Simulation summary

Within DFT (r2SCAN), brittle cleavage along a (111) sheet of Ir solutes occupying Cu lattice sites in cubic Cu (copper) (Fm-3m, no. 225) (4.52 Ir per nm² or 1 per 4 primitive cells of the plane, neutral cell, cut between atomic planes 2.06 Å apart) is found to have an unrelaxed W_sep at large separation of 3.367 J/m2.

the gas-phase ligand exchange Ir(MeCp)(chd) + AlH3 → IrH(chd) + AlH2(MeCp) (chd: 1,3-cyclohexadiene) was studied in transition-state theory with Eckart tunneling on PBE0-D3(BJ)//ωB97X-D3(BJ) (remark: not checked against measurements; in ωB97M-V at 300 °C it's limited by the products' separation, so only an upper bound), where its log10 of the high-pressure-limit rate constant (cm³ molecule⁻¹ s⁻¹) at 100 °C equals -28.1, its log10 of the high-pressure-limit rate constant (cm³ molecule⁻¹ s⁻¹) at 200 °C equals -23.5, its log10 of the high-pressure-limit rate constant (cm³ molecule⁻¹ s⁻¹) at 300 °C equals -20.5 and its log10 of the high-pressure-limit rate constant (cm³ molecule⁻¹ s⁻¹) at 400 °C equals -18.4.

the gas-phase reaction W(NEt2)5 → W(NHEt)(NEt2)4 + C2H4 was studied in ωB97M-V//PBE0-D3(BJ) (remark: not checked against measurements), where its ΔH‡ (298 K), one step equals 272.1 kJ/mol, its ΔG‡ (298 K, 1 bar), one step equals 271 kJ/mol, its ΔG‡ (500 K, 1 bar), one step equals 270 kJ/mol and its ΔG‡ (700 K, 1 bar), one step equals 269 kJ/mol.

Within RPBE-D3//r2SCAN+rVV10, SiHMe3 adsorbed on bare AlN(10-10) (coverage 1.08 per nm², intact) (remark: not checked against measurements; at best metastable, as a reacted form is lower in r2SCAN+rVV10) is found to have an E_ads (negative for stable adsorption) of -0.95 eV.

the reaction Ni(CH3)Cl* + H* → NiCl* + CH4* on the Al/Ni-terminated NiAl(110) surface was studied in harmonic transition-state theory on RPBE//rev-vdW-DF2 (remark: the saddle is only one stage's, and another may be higher; DFT didn't follow the whole path), where its log10 of the forward reaction rate per site in s⁻¹ at unit coverages and 200 °C equals 9.2, its log10 of the forward reaction rate per site in s⁻¹ at unit coverages and 300 °C equals 9.8, its log10 of the forward reaction rate per site in s⁻¹ at unit coverages and 400 °C equals 10.3 and its 300 °C reverse rate constant per site at unit coverages, log10(k/s⁻¹) equals 3.5.

the reaction cyclo[C(CH(CH)(CH2))CCHC(CH3)(O)CCH]* → CH3C(O)CCHC(CCH)CH(CH)CH2* on Ru(10-15) was studied in rev-vdW-DF2 (remark: this method missed its lab check), where its transition-state energy relative to the adsorbed reactant equals 1.05 eV.

Tricarbonyl(trimethylenemethane)ruthenium adsorbed on a full inhibitor layer of butyltrihydroxysilane (bound by Si(nBu)(OH)3 + NH2* → SiC4H11O3* + NH3; 3.4 per nm²), less one molecule per cell, on a-Si3N4 slab terminated by NH2 (4.3 nm⁻²) and NH (4.3 nm⁻²) (1.16 nm² cell) was studied in transition-state theory on HSE06-D3(BJ)//r2SCAN+rVV10 (remark: not checked against measurements; one patch of a glass that a learned potential made; the reference layer relaxed to a lower form; the slab has a lower form; with estimated vibrations), where its Arrhenius E_a for molecular desorption at 250 °C equals 0.59 eV, its log10 of the rate constant for non-dissociative desorption in s⁻¹ at 150 °C equals 10.5, its log10 of the rate constant for non-dissociative desorption in s⁻¹ at 250 °C equals 11.9 and its log10 of the rate constant for non-dissociative desorption in s⁻¹ at 350 °C equals 12.8.

Within ωB97M-V//ωB97X-D3(BJ), the gas-phase dissociation AlMe3(OH2) → AlMe3 + H2O (remark: not checked against measurements) is found to have a 0 K bond dissociation energy of 0.66 eV.

Within a collision-limit estimate on CCSD(T)//PBE0-D3(BJ), the gas-phase reaction TiCl(NMe2)3 → TiCl(NMe2)2 + NMe2 (remark: not checked against measurements) is found to have a log10 of the upper limit to the high-pressure-limit rate constant (s⁻¹) at 200 °C of -18.2, a log10 of the upper limit to the high-pressure-limit rate constant (s⁻¹) at 300 °C of -11.5 and a log10 of the upper limit to the high-pressure-limit rate constant (s⁻¹) at 400 °C of -6.7.

A C atom (in C10H9ClHf; bonded to 2 C and Hf, and to 2 Mo of the surface) of reacted HfCp2Cl2 (split into C10H9ClHf (on Mo), H (on Mo) and Cl (on Mo)) on clean (110) surface of molybdenum (coverage 0.89 per nm²) was studied in PBEsol ΔSCF on r2SCAN+rVV10 geometries (remark: not checked against measurements; other products may be lower), where its core-level C 1s binding-energy shift (relative to C bonded to H, 2 C and Hf in gaseous HfCp2Cl2, after adding the adsorbate-free surface's work function) equals -1.38 eV.

the reaction NH* + O* → OH* + N* on Mo/N-terminated β-Mo2N(001) was studied in rev-vdW-DF2 (remark: the barrier may be too low, as DFT didn't follow the whole path; a much lower path may exist), where its length of the breaking N-H bond in the transition state equals 1.28 Å, its H-O bond length in the transition state (forming bond) equals 1.17 Å, its TS imaginary mode frequency with a frozen slab (absolute value) equals 815 cm⁻¹, its transition-state net Bader charge of the adsorbate equals -1.63 e and its zero-point vibrational energy correction to the forward reaction barrier equals -0.10 eV.

Within r2SCAN-D4//ωB97X-D3(BJ), the gas-phase ion-pair formation e⁻ + 4-CF3C6H4NH2 → C7H4F3⁺ (SMILES FC(F)(F)c1cc[c]cc1) + NH2⁻ + e⁻ (parent molecule: 4-(trifluoromethyl)aniline) (remark: not checked against measurements) is found to have a thermochemical reaction threshold ΔE(0 K) of 12.44 eV.

Within HSE06 on r2SCAN geometries, a Zn atom (bonded to 4 O; 2.86 Å from the defect) at an O vacancy (charge +2; the missing O was bonded to 1 In, 1 Ga and 2 Zn; nearest metals Ga at 2.2 Å, In at 2.4 Å, Zn at 2.7 Å, Zn at 2.9 Å and Ga at 3.3 Å) in a-InGaZnO4 obtained at a quenching rate of 270 K ps⁻¹ (remark: such values missed their lab check; a learned potential made the glass) is found to have a C_Q (e²qQ/h) of ⁶⁷Zn of 23.9 MHz.

the electrode reaction [Sn(OH)3(H2O)3]⁺ + 2 e⁻ = [Sn(OH)3]⁻ + 3 H2O in water was studied in ωB97M-V/SMD//B3LYP-D4 with 12 explicit outer waters (remark: the method's mean absolute error on like measurements is 0.19 V; a structure keeps a stray imaginary mode), where its E⁰ vs. standard hydrogen electrode equals -0.28 V.

a β-Ga2O3(001) slab in vacuum (8 cation layers, bulk space group C2/m) (indexed on a 12.2 × 3.0 × 5.8 Å cell, bare) was studied in r2SCAN+rVV10 (remark: not checked against measurements; the k-mesh can miss a band edge), where its energy from the valence band maximum to the vacuum level (average of both surfaces) equals 8.35 eV, its mean electron affinity of the two faces equals 6.57 eV and its theoretical band gap E_g (counting any surface states) equals 1.77 eV.

Within RPBE on rescaled PBEsol geometries, the (335) surface of NiSi2 (fluorite structure, unreconstructed, terrace ending in a whole Si-Ni-Si layer, vicinal to (111), second lowest-energy edge termination in PBEsol at midway chemical potentials, whose least coordinated atom is Si with 5 neighbours, with 1 more Si atom per period than the crystal and its terraces would have) (remark: not checked against measurements) is found to have a surface energy (chemical potentials midway between the pure elements' limits) of 1.16 J/m2.